Computed values

As1 Ba1 Ca1 Mg1 P1 [Cmc2<sub>1</sub>], C<sub>As</sub> center, at the allowed chemical potentials that minimize its formation energy | r2SCAN+rVV10 with HSE06 band edges | midgap formation energy 2.41 eV
As2Se2S [C2/m], samarium substitutional on arsenic, 4i site at (0.29, 0, 0.87), under the growth conditions most favorable for the defect | r2SCAN+rVV10 with HSE06 band edges (remark: further charges may be stable) | midgap formation energy 0.66 eV
Y2Se3 [Fddd], Zr on Y's site, site 16g at 0.12 0.12 0.04, in the growth that favours it most | r2SCAN+rVV10 with HSE06 band edges (remark: further charges may be stable) | defect formation energy at the valence band maximum (q = +1) -1.34 eV | defect formation energy at the valence band maximum (q = -1) 2.75 eV
LaPtO3 [Pbcm], (100) surface, ending in LaO2 over O | DFT (r2SCAN) | mean of the two principal surface stresses (tension positive) -0.2 N/m
As1 Ga1, Te<sub>As</sub>–Ga<sub>As</sub> pair | hybrid DFT (HSE06) (remark: another spin is within 0.1 eV) | total spin moment for q = +1 0 μ_B
ordered Mg<sub>0.75</sub>Zn<sub>0.25</sub>O [Cmmm], N<sub>O</sub> center, Wyckoff position 4h (0.25, 0, 0.5) | r2SCAN with HSE06 band edges | free-to-bound emission linewidth at 300 K (electron capture in charge state 0) 0.69 eV
SnGeO3 [P21/c], (100) surface, ending in O over Ge, from the bulk band edges | r2SCAN+rVV10 | electron affinity χ 3.88 eV
wurtzite-derived MgGeN<sub>2</sub>, magnesium vacancy (V<sub>Mg</sub>) diffusion, ion charge: 2, path: the easiest that leads in all three directions | r2SCAN on a learned potential's paths | migration energy for three-dimensional diffusion 1.37 eV